Calculations on the reaction Al* + 3 F* + 3 HI(g) → Al vacancy + AlI3(g) + 3 HF(g) at a top Al atom (originally bonded to 5 F) on α-AlF3(01-12) at its fivefold-coordinated site (1.92 nm² supercell) with ωB97M-V//r2SCAN+rVV10 (remark: r2SCAN+rVV10 missed its lab check on which materials etch) yield an overall reaction energy per removed atom of 6.43 eV.
Calculations on the reaction Al* + 3 F* + HNMe2(g) → Al vacancy + AlF2(NMe2)(g) + HF(g) at a top Al atom (originally bonded to 3 F and 3 O) on fluorinated (0001)-oriented alpha-phase Al2O3, fluorine areal density 10.2×10¹⁴ cm⁻² (1.37 nm² cell of a rebuilt version of the surface) with r2SCAN+rVV10 (remark: this method missed its lab check on which materials etch; the starting site has a lower form; the surface has many rebuilt forms, and lower ones may exist) yield an overall reaction energy per removed atom of 5.62 eV.
With RPBE//r2SCAN+rVV10, we obtain for the reaction Hf* + 4 F* + 2 SiI4(g) → Hf vacancy + HfF2I2(g) + 2 SiFI3(g) at a top Hf atom (originally bonded to 5 F and 1 O) on amorphous HfO2 surface with an F coverage of 6.7 nm⁻² (1.19 nm² supercell) (remark: r2SCAN+rVV10 missed its lab check on which materials etch; one patch of a glass that a learned potential made; the surface is metastable, as it has a lower form) an overall reaction energy per removed atom of 1.27 eV.
With RPBE//r2SCAN+rVV10, we obtain for the reaction Zr* + 4 F* + 2 Sn(acac)2(g) → Zr vacancy + ZrF2(acac)2(g) + 2 SnF(acac)(g) at a top Zr atom (originally bonded to already come out onto the surface, 6.4 Å from its site, and has 6 F) on fluorinated (-111)-oriented slab of monoclinic ZrO2 with 18.0 × 10¹⁴ fluorine atoms per cm² (1.33 nm² cell of a rebuilt version of the surface) (remark: r2SCAN+rVV10 missed its lab check on which materials etch; the surface has many rebuilt forms, and lower ones may exist; the surface is metastable, as it has a lower form) an overall reaction energy per removed atom of 0.07 eV.
With r2SCAN+rVV10, we obtain for the reaction Hf* + 4 F* + HNMe2(g) → Hf vacancy + HfF3(NMe2)(g) + HF(g) at a top Hf atom (originally bonded to 6 F) on HfF4 (100) surface (1.52 nm² supercell) (remark: this method missed its lab check on which materials etch) an overall reaction energy per removed atom of 4.75 eV.
Calculations on the reaction Zr* + 4 F* + 4 SiI4(g) → Zr vacancy + ZrI4(g) + 4 SiFI3(g) at a top Zr atom (originally bonded to 6 F) on beta-ZrF4 (100) (1.54 nm² supercell) with rev-vdW-DF2//r2SCAN+rVV10 (remark: r2SCAN+rVV10 missed its lab check on which materials etch) yield an overall reaction energy per removed atom of 1.88 eV.
With HSE06-D3(BJ)//r2SCAN+rVV10, we obtain for the reaction Zr* + 4 F* + 3 HCl(g) → Zr vacancy + ZrFCl3(g) + 3 HF(g) at a top Zr atom (originally bonded to 6 F) on amorphous ZrF4 model (1.39 nm² supercell) (remark: r2SCAN+rVV10 missed its lab check on which materials etch; one site of one small amorphous model) an overall reaction energy per removed atom of 3.16 eV.
Calculations on the reaction Zn* + 2 F* + 2 HNMe2(g) → Zn vacancy + Zn(NMe2)2(g) + 2 HF(g) at a top Zn atom (originally bonded to 4 F and 1 O) on fluorinated wurtzite ZnO(10-10), with 11.9 F per nm² (1.34 nm² cell) with r2SCAN+rVV10 (remark: this method missed its lab check on which materials etch; the last uptake includes an O atom's return to its site; the surface is metastable, as it has a lower form) yield an overall reaction energy per removed atom of 4.00 eV.
With ωB97M-V//r2SCAN+rVV10, we obtain for the etch reaction ScF3(s) + HCl(g) → ScF2Cl(g) + HF(g) of crystalline ScF3 [Pm-3m] (remark: only r2SCAN+rVV10 has a lab check's verdict) an overall reaction energy per removed atom of 3.89 eV.
Calculations on the reaction Al* + 3 F* + SiH4(g) → Al vacancy + AlHF2(g) + SiH3F(g) at a top Al atom (originally bonded to 4 F and 2 O) on amorphous AlOF model (1.39 nm² cell of a rebuilt version of the surface) with HSE06-D3(BJ)//r2SCAN+rVV10 (remark: r2SCAN+rVV10 missed its lab check on which materials etch; one site of one small amorphous model) yield an overall reaction energy per removed atom of 5.72 eV.
Calculations on the reaction La* + 3 F* + C2H6(g) → La vacancy + LaF2(C2H5)(g) + HF(g) at a top La atom (originally bonded to 9 F) on LaF3 (0001) surface (1.33 nm² supercell) with ωB97M-V//r2SCAN+rVV10 (remark: r2SCAN+rVV10 missed its lab check on which materials etch) yield an overall reaction energy per removed atom of 9.29 eV.
Calculations on the etch reaction Mo(s) + HCOOH(g) → Mo(HCOO)(g) + 0.5 H2(g) of bulk molybdenum [Im-3m] with RPBE//r2SCAN+rVV10 (remark: only r2SCAN+rVV10 has a lab check's verdict) yield an overall reaction energy per removed atom of 4.73 eV.